Simulation summary

We ran DFT-LDA on yttrium dialuminide (space group P6/mmm, no. 191) ((0001) plane strained biaxially by -1%) and found that its electronic density of states near the Fermi level (within about 0.2 eV) is 0.404 states/eV per atom, its average band velocity magnitude at EF is 5.825 10⁵ m/s and its average of the two in-plane principal stresses (tension taken as positive) is -1.762 GPa.

We ran r2SCAN meta-GGA on Pb3Si5 (space group I-42m, no. 121) and found that its electronic density of states near the Fermi level (within about 0.2 eV) is 0.017 states/eV per atom.

We ran HISS on CuNi4Ti (space group F-43m, no. 216) (remark: doubtful) and found that its electronic density of states near the Fermi level (within about 0.2 eV) is 0.373 states/eV per atom.

When Cu4Nb (space group I4/m, no. 87) is calculated with r2SCAN meta-GGA, the electronic density of states near the Fermi level (within about 0.2 eV) is 0.613 states/eV per atom.

We ran HSE06 hybrid DFT on HfNiBi (space group F-43m) and found that its electronic density of states near the Fermi level (within about 0.2 eV) is 0.444 states/eV per atom and its average band velocity magnitude at EF is 6.451 10⁵ m/s.

When Hf2VRu (space group P4/mmm) is calculated with rSCAN (remark: not the ground state), the electronic density of states near the Fermi level (within about 0.2 eV) is 0.539 states/eV per atom, the average band velocity magnitude at EF is 3.171 10⁵ m/s, the spin polarisation near the Fermi level is -59.93 % and the largest local spin magnetic moment μ_spin is 2.032 μB.

We ran SCAN+rVV10 on CSi3 (space group P-6m2) (+1.5% biaxial strain in the (0001) plane) and found that its electronic density of states near the Fermi level (within about 0.2 eV) is 0.114 states/eV per atom, its E_strained − E_unstrained is 5.483 meV atom⁻¹ and its average of the two in-plane principal stresses (tension taken as positive) is 4.043 GPa.

When Pd2Cu (space group I4/mmm, no. 139) (at the lattice parameters of PtPd2) is calculated with GGA-PBEsol, the electronic density of states near the Fermi level (within about 0.2 eV) is 1.271 states/eV per atom and the average band velocity magnitude at EF is 2.982 10⁵ m/s.

We ran HSE06 hybrid DFT on Pb2ZnBeSb3P (space group P1, no. 1) and found that its electronic density of states near the Fermi level (within about 0.2 eV) is 0.044 states/eV per atom.

When Si2CGe (space group Pmn2_1, no. 31) is calculated with GFN1-xTB (tight binding), the electronic density of states near the Fermi level (within about 0.2 eV) is 0.078 states/eV per atom.

We ran r2SCAN meta-GGA on Zn3CdRh2 (space group Cmmm, no. 65) and found that its electronic density of states near the Fermi level (within about 0.2 eV) is 0.306 states/eV per atom.

We ran HSE06 hybrid DFT on Cu4NbZn (space group F-43m, no. 216) (at the lattice parameters of MgNbCu4) and found that its electronic density of states near the Fermi level (within about 0.2 eV) is 0.593 states/eV per atom.

When ferrous sulfide (space group P4/nmm, no. 129) (uniaxial strain ε = -1% along [100]) is calculated with HSE06+D3(BJ), the electronic density of states near the Fermi level (within about 0.2 eV) is 0.280 states/eV per atom, the average band velocity magnitude at EF is 4.928 10⁵ m/s, the E_strained − E_unstrained is 0.431 meV atom⁻¹ and the axial stress under uniaxial loading (tensile positive) is -0.701 GPa.

We ran r2SCAN meta-GGA on η-AuSn4 (space group Ccce) (-3% uniaxial strain along [100]) and found that its electronic density of states near the Fermi level (within about 0.2 eV) is 0.397 states/eV per atom and its axial stress under uniaxial loading (tensile positive) is -2.583 GPa.

When Pb4CGe3 (space group P-4m2, no. 115) is calculated with GGA-PBEsol, the electronic density of states near the Fermi level (within about 0.2 eV) is 0.253 states/eV per atom.

We ran r2SCAN meta-GGA on Cu3WTi4 (space group P4/mmm, no. 123) and found that its electronic density of states near the Fermi level (within about 0.2 eV) is 0.778 states/eV per atom, its spin polarisation near the Fermi level is 1.43 % and its largest local spin magnetic moment μ_spin is 0.763 μB.